Simulation summary

DFT (r2SCAN) predicts that an O atom (neighbours In at 2.02 Å (which has 5 O), In at 2.16 Å (5 O), In at 2.25 Å (5 O); 2.64 Å from the defect) at an O vacancy (charge +1; the missing O was bonded to 3 In and 1 Ga; nearest metals In at 2.1 Å, In at 2.3 Å, Ga at 2.7 Å, In at 2.8 Å and In at 3.6 Å) in amorphous InGaZnO4 (cooled at 270 K/ps) (remark: not checked against measurements; a learned potential made the glass; it may ionize in a larger cell; this form is never the stable one in HSE06) has a ¹⁷O isotropic hyperfine coupling constant of -88.0 MHz, a principal value of A(¹⁷O) with the smallest magnitude of -76.0 MHz, a principal ¹⁷O HFCC (middle in magnitude) of -77.0 MHz and an oxygen-17 principal hyperfine parameter A of largest magnitude of -109 MHz.